{"formula": "Sr-Ag-Sn compound SrAg₂Sn₂", "sg": "I4/mmm, No. 139", "xc": "PBEsol", "enthalpy of formation [eV/atom]": -0.40}
{"formula": "ordered Sn₀.₅Si₀.₅O₂", "sg": "R3̄m, No. 166", "xc": "AM05", "remark": "doubtful: it includes the strain energy of another functional's geometry", "enthalpy of formation [eV/atom]": -1.79}
{"formula": "Na2MnGeO5", "sg": "P4/nmm", "xc": "PBE+U", "enthalpy of formation [eV/atom]": -1.96}
{"formula": "Cr6GaPb", "sg": "Pm-3", "xc": "revPBE", "remark": "doubtful: it includes the strain energy of another functional's geometry", "enthalpy of formation [eV/atom]": 0.32}
{"formula": "Cu-Co-Pt-Ni compound CuCoPtNi", "sg": "Pmmm, No. 47", "xc": "rev-vdW-DF2", "remark": "doubtful: it includes the strain energy of another functional's geometry", "enthalpy of formation [eV/atom]": 0.01}
{"formula": "CrFeRh₄Ge₂ (chromium iron rhodium germanide)", "sg": "R3̄m, No. 166", "xc": "PW91", "remark": "doubtful: it includes the strain energy of another functional's geometry", "enthalpy of formation [eV/atom]": -0.24}
{"formula": "Pb₃Si₃N₈", "sg": "R3̄m, No. 166", "xc": "PBE", "enthalpy of formation [eV/atom]": 0.44}
{"formula": "ordered In₀.₇₅Ga₀.₂₅Te₀.₂₅Se₀.₇₅", "sg": "P3m1, No. 156", "xc": "LAK", "remark": "doubtful: it includes the strain energy of another functional's geometry", "enthalpy of formation [eV/atom]": -0.60}